Computed values

formula & space group & case & theory & remark & result \\
\hline
MoP (molybdenum phosphide) & #187 & freestanding (10$\bar{1}$0) thin film (t = 0.84 nm), 6-atomic-layer slab, asymmetrically terminated, topmost layer P, 300 K, J ∥ [0001] & DFT (r2SCAN) & not checked against measurements & ballistic conductance per width (Fermi level shifted by -0.2 eV) 8.85 G₀/nm; ballistic conductance per width (Fermi level shifted by -0.1 eV) 9.32 G₀/nm; ballistic conductance per width (Fermi level shifted by +0.1 eV) 6.65 G₀/nm; ballistic conductance per width (Fermi level shifted by +0.2 eV) 5.35 G₀/nm \\
Ru (ruthenium) & #194 & freestanding (10$\bar{1}$0) thin film (t = 0.7 nm), atomic layers: 6, termination: Ru on both faces, cut 0.78 Å above the adjacent layer, top-face adsorbate: ordered N, 8.7 at./nm², temperature: 300 K, transport direction: [0001] & DFT (r2SCAN) & not checked against measurements; magnetic here, unlike the bulk, perhaps spuriously; functionals differ widely on its moments & ballistic conductance per width 6.47 G₀/nm; ballistic conductance per cross-sectional area 0.712 ×10¹⁵ S/m²; ratio to the bulk's ballistic conductance per area 0.424; ratio to the bulk's conductivity (at the same constant relaxation time) 0.166; share of the ballistic conductance in the majority spin channel 56 %; ratio to the clean film's ballistic conductance (along the same crystal direction) 0.629 \\
Mo (molybdenum) & #229 & freestanding (110) thin film (t = 2.9 nm), thickness: 13 atomic layers, top-side adsorbate: ordered N at 7.1 atoms/nm², temperature: 300 K, transport direction: [1$\bar{1}$$\bar{1}$] & PBEsol on rescaled r2SCAN geometries & not checked against measurements & ballistic conductance per width (Fermi level shifted by -0.2 eV) 38.0 G₀/nm; ballistic conductance per width (Fermi level shifted by -0.1 eV) 39.2 G₀/nm; ballistic conductance per width (Fermi level shifted by +0.1 eV) 38.6 G₀/nm; ballistic conductance per width (Fermi level shifted by +0.2 eV) 42.9 G₀/nm \\
Ir (iridium) & #225 & freestanding (111) thin film (t = 0.89 nm), 4-layer slab at 300 K, current in the [1$\bar{2}$1] direction & RPBE on rescaled r2SCAN geometries & not checked against measurements & ballistic conductance per width 18.5 G₀/nm; ballistic conductance per cross-sectional area 1.60 ×10¹⁵ S/m²; ratio to the bulk's ballistic conductance per area 0.808; ratio to the bulk's conductivity (at the same constant relaxation time) 0.654 \\
Rh (rhodium) & #225 & freestanding (111) thin film (t = 0.66 nm), 3-layer slab at 300 K, current in the [10$\bar{1}$] direction & DFT (r2SCAN) & not checked against measurements & ballistic conductance per width (Fermi level shifted by -0.2 eV) 18.5 G₀/nm; ballistic conductance per width (Fermi level shifted by -0.1 eV) 18.3 G₀/nm; ballistic conductance per width (Fermi level shifted by +0.1 eV) 17.0 G₀/nm; ballistic conductance per width (Fermi level shifted by +0.2 eV) 17.1 G₀/nm \\
Pt & Fm-3m & free-standing 3.05 nm thick (110) film, 22 atomic layers, 300 K, current along [001] & DFT-PBEsol & not checked against measurements & ballistic conductance per width (Fermi level shifted by -0.2 eV) 67.0 G₀/nm; ballistic conductance per width (Fermi level shifted by -0.1 eV) 70.9 G₀/nm; ballistic conductance per width (Fermi level shifted by +0.1 eV) 58.0 G₀/nm; ballistic conductance per width (Fermi level shifted by +0.2 eV) 47.3 G₀/nm \\
IrSi (iridium monosilicide) & #62 & freestanding (100) thin film (t = 0.55 nm), slab of 6 atomic planes cleaved to leave Si 1.00 Å above the underlying Ir plane on each face, conduction along [001] at 300 K & DFT (r2SCAN) & not checked against measurements & ballistic conductance per width (Fermi level shifted by -0.2 eV) 5.75 G₀/nm; ballistic conductance per width (Fermi level shifted by -0.1 eV) 4.11 G₀/nm; ballistic conductance per width (Fermi level shifted by +0.1 eV) 3.81 G₀/nm; ballistic conductance per width (Fermi level shifted by +0.2 eV) 5.88 G₀/nm \\
TiN & Fm-3m & free-standing 0.64 nm thick (100) film, 3 atomic layers, with 5.6 H atoms/nm² adsorbed in an ordered layer on the top face, 300 K, current along [011] & RPBE on rescaled r2SCAN geometries & not checked against measurements & ballistic conductance per width 7.53 G₀/nm; ballistic conductance per cross-sectional area 0.909 ×10¹⁵ S/m²; ratio to the bulk's ballistic conductance per area 0.739; ratio to the bulk's conductivity (at the same constant relaxation time) 0.673; ratio to the clean film's ballistic conductance (along the same crystal direction) 0.781 \\
Ta (tantalum) & #229 & freestanding (110) thin film (t = 0.94 nm), 4-layer slab at 300 K, current in the [001] direction & PBEsol on rescaled r2SCAN geometries & not checked against measurements & ballistic conductance per width (Fermi level shifted by -0.2 eV) 21.9 G₀/nm; ballistic conductance per width (Fermi level shifted by -0.1 eV) 20.9 G₀/nm; ballistic conductance per width (Fermi level shifted by +0.1 eV) 17.9 G₀/nm; ballistic conductance per width (Fermi level shifted by +0.2 eV) 17.1 G₀/nm \\
Au & Fm-3m & free-standing 1.24 nm thick (100) film, 6 atomic layers, 300 K, current along [001] & RPBE on rescaled r2SCAN geometries & not checked against measurements & ballistic conductance per width (Fermi level shifted by -0.2 eV) 12.6 G₀/nm; ballistic conductance per width (Fermi level shifted by -0.1 eV) 12.6 G₀/nm; ballistic conductance per width (Fermi level shifted by +0.1 eV) 12.9 G₀/nm; ballistic conductance per width (Fermi level shifted by +0.2 eV) 13.1 G₀/nm \\
MoSi$_{2}$ (molybdenum disilicide) & #139 & freestanding (001) thin film (t = 1.17 nm), 9 atomic layers, Si termination top and bottom, bulk-truncated d$_{12}$(Si–Mo) = 1.29 Å, ordered O adatoms (9.7 nm⁻²) on the top face only, 300 K, I ∥ [010] & DFT (r2SCAN) & not checked against measurements; partly reconstructed from the ideal cut & ballistic conductance per width (Fermi level shifted by -0.2 eV) 4.80 G₀/nm; ballistic conductance per width (Fermi level shifted by -0.1 eV) 3.56 G₀/nm; ballistic conductance per width (Fermi level shifted by +0.1 eV) 4.66 G₀/nm; ballistic conductance per width (Fermi level shifted by +0.2 eV) 5.48 G₀/nm \\
CoSi$_{2}$ (cobalt disilicide) & #225 & freestanding (111) thin film (t = 0.92 nm), slab of 9 atomic planes cleaved to leave Si 0.77 Å above the underlying Co plane on each face, conduction along [1$\bar{2}$1] at 300 K & DFT (r2SCAN) & not checked against measurements & ballistic conductance per width 11.8 G₀/nm; ballistic conductance per cross-sectional area 0.992 ×10¹⁵ S/m²; ratio to the bulk's ballistic conductance per area 1.22; ratio to the bulk's conductivity (at the same constant relaxation time) 0.778 \\